Calculated properties

## a regular Si-Si bond with added H near the interface of SiO2 on relaxed Si0.25Ge0.75(001), 0.7 Å into the Si0.25Ge0.75 from interface 2
HISS results
remark: one site in one model; a metastable level in HSE06; the passivant doesn't stay bonded at the defect; the defect moves or rebonds away from this site; its rebonding leaves an atom further out short of a bond; the same calculation in HSE06 missed its lab check
transition level above valence band of Si0.25Ge0.75 (0/-1): 0.61 eV

## gaseous GeClI2, name: chlorodiiodogermyl radical
G0W0@ωB97X-D3(BJ)//ωB97X-D3(BJ) results
remark: not checked against measurements
binding energy of occupied level 1 (counted from the highest, with levels of like energy grouped): 8.9 eV
binding energy of occupied level 2 (counted from the highest, with levels of like energy grouped): 10.0 eV
binding energy of occupied level 3 (counted from the highest, with levels of like energy grouped): 10.3 eV
binding energy of occupied level 4 (counted from the highest, with levels of like energy grouped): 10.6 eV
binding energy of occupied level 5 (counted from the highest, with levels of like energy grouped): 11.0 eV
binding energy of occupied level 6 (counted from the highest, with levels of like energy grouped): 11.2 eV